First-principles data

1. nitrogen substituted on the oxygen site at the 180° domain wall on (010) in ferroelectric Pca2_1 ZrO₂, with the tetragonal pattern kept and the polar layers in register, charge -1, defect at (0.25, 0.25, 0.25) of the non-polar parent's cell, 4-fold O site, one defect per 54 Å² of wall, wall moving with oxygen staying in its cation tetrahedron: r²SCAN on r²SCAN+rVV10 geometries (remark: not checked against measurements) ΔE‡ for motion of the undefected domain wall, same area of wall 0.056 eV
2. magnesium substituting for gallium at the 180-degree domain wall on (11-20) in wurtzite GaN, the armchair inversion boundary, charge -1, one defect per 114 Å² of wall, wall moving held flat: PBEsol on r²SCAN+rVV10 geometries (remark: not checked against measurements) ΔE‡ for motion of the undefected domain wall, same area of wall 2.176 eV
3. Zn in place of Ga at the 180° domain wall on (21-30) in wurtzite GaN, an IDB* with a kink every 2½ cells, whose step moves those kinks, charge -1, one defect per 87 Å² of wall: LDA on r²SCAN+rVV10 geometries (remark: not checked against measurements) ΔE‡ for motion of the undefected domain wall, same area of wall 1.146 eV
4. Sr_Hf + V_O complex at the (100)-plane 180° domain wall in Pca2₁ orthorhombic Hf₀.₅Zr₀.₅O₂, with the tetragonal pattern reversed and the polar layers in register, cations ordered in planes that alternate along c, charge 0, defect at (0, 0, 0) and (0.25, -0.25, 0.25) of the non-polar parent's cell, 3-fold O site, one defect per 51 Å² of wall, wall moving with oxygen crossing the cation plane: HSE06 on r²SCAN+rVV10 geometries (remark: not checked against measurements) ΔE‡ for motion of the undefected domain wall, same area of wall 0.106 eV
5. Y_Hf + V_O complex at the (100)-plane 180° domain wall in Pca2₁ orthorhombic HfO₂, with the tetragonal pattern reversed and the polar layers in register, charge +1, defect at (0, 0, 0) and (-0.25, -0.25, -0.25) of the non-polar parent's cell, 3-fold O site, one defect per 51 Å² of wall, wall moving with oxygen crossing the cation plane: PBEsol on r²SCAN+rVV10 geometries (remark: not checked against measurements) ΔE‡ for motion of the undefected domain wall, same area of wall 0.103 eV